CuAu-I ordered InGaAs₂ (space group P-4m2, tetragonal), Pd dopant on a Ga site (Pd_Ga), μ_tot(q = 0) = 1 μB, μ_tot(q = -1) = 0 μB / HSE06 hybrid DFT (remark: such values missed their lab check) / Franck–Condon energy E_FC in final charge state 0, from the ground-state geometry of initial charge state -1 0.15 eV / mean number of phonons emitted (Huang–Rhys factor) on relaxing in charge state 0 from the charge -1 geometry 16 / effective phonon energy at charge 0, 0/-1 configuration coordinate 9 meV / Franck–Condon energy E_FC in final charge state -1, from the ground-state geometry of initial charge state 0 0.12 eV / mean number of phonons emitted (Huang–Rhys factor) on relaxing in charge state -1 from the charge 0 geometry 14 / effective phonon energy at charge -1, 0/-1 configuration coordinate 8 meV
interstitial H in amorphous In-Sn-Zn-O with an In:Sn:Zn atomic ratio of 1:1:1, mean over samples, E_F = E_CBM, vs. ½H₂ / HSE06 (relaxed in HSE06) (remark: a learned potential made the glass; not checked against measurements) / formation energy of the energetically most favourable site, charge +1 -1.44 eV / lowest formation energy over sites at charge -1, considering only hydride configurations at -1 0.94 eV
baddeleyite (zirconia), Y dopant on a Zr site neighboring a Nb dopant on a Zr site (Y_Zr–Nb_Zr), net charge 0 e / r2SCAN meta-GGA / partial charge q from Bader analysis of one O atom 3.0 Å away from the defect center, the lower in signed value of 2 types there -1.37 e / q_Bader(O) for one atom 3.0 Å from the defect center (higher of 2 distinct values at this distance) -1.26 e / Bader effective charge of an individual O atom at a distance of 3.3 Å from the defect center -1.37 e / average Bader charge of 2 O atoms 3.8 Å from the defect center -1.35 e / Bader effective charge of an individual O atom at a distance of 4.0 Å from the defect center -1.32 e / Bader effective charge of an individual O atom at a distance of 4.2 Å from the defect center -1.36 e
amorphous Al₂O₃ surface at a coverage of 7.2 OH per nm², Ti atom (in Cl3Ti; bonded to 3 Cl, and to O of the surface) of the adsorbed product of the step O-H* + TiCl4 → O-TiCl3* + HCl, surface coverage 0.90 nm⁻² / r2SCAN ΔSCF on r2SCAN+rVV10 geometries (remark: not checked against measurements; one small patch, and a learned potential made the glass; the surface is metastable, as it has a lower form; the product may have lower forms; less sure, as electrons probably drifted into a level that the hole pulls down; less sure for a transition metal in a compound) / Ti 2p3/2 core-level shift with respect to Ti bound to 4 Cl atoms in gaseous TiCl₄ -2.04 eV / Ti 2p3/2 BE shift due to final-state effects, referenced to Ti with 4 bonded Cl neighbors in TiCl₄ vapor -0.72 eV
silicon carbodiimide nitride (space group Aea2, orthorhombic), Zr dopant on a C site (Zr_C), using elemental reference phases for the atomic chemical potentials / rev-vdW-DF2 with HSE06 band edges (remark: not converged with the cell's size; not checked against measurements) / defect formation energy with E_F halfway between the VBM and CBM -0.23 eV / favoured charge state with the Fermi energy at the middle of the band gap 0.00 e
β-gallium oxide, Mn dopant on a Ga site (Mn_Ga), oct. Ga site, uncharged, 4 unpaired e⁻, defect conc. 1E20/cm³, direction-averaged / HSE06 (partly with r2SCAN force constants) + T-matrix and Boltzmann transport (remark: the same calculation in r2SCAN missed its lab check; leaves out scattering by the defect's spin or reorientation) / lattice thermal conductivity κ_L at 200 K 25.4 W/(m K) / lattice thermal conductivity κ_L at 400 K 11.3 W/(m K) / lattice thermal conductivity κ_L at 600 K 7.38 W/(m K)
clean Si(111)-(2×2) adatom reconstruction, reaction PH2C(CH3)3(g) → PH2* + C(CH3)3* (dissociative adsorption; PH2 goes to the Si rest atom and C(CH3)3 to the Si adatom) at an adatom and the nearest rest atom (bare Si and bare Si), 1.54 nm² slab cell / r2SCAN+rVV10 / new P-Si bond length in the product 2.27 angstrom / new C-Si bond length in the product 1.91 angstrom
wurtzite gallium nitride (space group P6₃mc, hexagonal), Re dopant on a Ga site (Re_Ga), charge +1, spin 1/2, about Cs symmetry, nucleus: Re with 4 N at 1.93 to 2.04 Å, part of the defect and with the most spin / PBEsol on HSE06 geometries (remark: transition-metal guests' couplings missed their lab check; the orbital term is left out, and may be large) / anisotropic ¹⁸⁷Re hyperfine constant b (A∥ = a + 2b) -205 MHz
hafnium (space group P6₃/mmc, hexagonal), C_i at the I2 fault lying in the (0001) plane / RPBE on r2SCAN geometries (remark: not checked against measurements) / ΔE_seg, most favourable site in the fault, negative values favouring segregation -0.090 eV
amorphous In-Ga-Zn oxide (In:Ga:Zn = 1:4:1), Ga atom (neighbours O at 1.78, 1.93 and 2.11 Å; nearest metal Ga at 2.99 Å; 2.85 Å from the defect) with the most spin in its sphere at an O vacancy holding one H (charge 0; as H on metal; the missing O was bonded to 1 In and 2 Ga; nearest metals Ga at 1.7 Å, In at 2.2 Å, Ga at 2.9 Å, Ga at 3.2 Å and Ga at 3.6 Å) / HSE06 on r2SCAN geometries (remark: a learned potential made the glass; it may ionize in a larger cell; this form is never the stable one in HSE06) / atomic s spin population ρ_s in the PAW sphere 0.169 electrons / α minus β p-electron population in the atom's PAW sphere 0.083 electrons / net spin of d character in the atom's projector augmented-wave sphere 0.015 electrons
clean RuAl(110), ordered monolayer of the phosphonic acid C6H2F5O3P (R-PO(OH)2 → RPO3H* + ½ H2, R = pentafluorophenyl), surface density 3.99 molecules per nm², 2 in each cell / r2SCAN+rVV10 on rev-vdW-DF2 geometries (remark: this kind of calculation missed its lab check; r2SCAN+rVV10's magnetism here may be an artefact; such changes were mostly too negative) / WF shift vs. uncoated substrate -0.49 eV
an extra He atom in amorphous TaN, in one cell, at the most stable site, with nearby atoms N 2.36, N 2.40, N 2.48, N 2.53, N 2.57, N 2.63, Ta 2.81, Ta 2.81, Ta 2.89, Ta 3.00, Ta 3.08, Ta 3.13, Ta 3.22, Ta 3.36, Ta 3.36, Ta 3.37 Å away, without zero-point energy / RPBE on rescaled r2SCAN geometries (remark: not checked against measurements; a learned potential made the glass) / lowest solution energy per atom vs. He gas 0.75 eV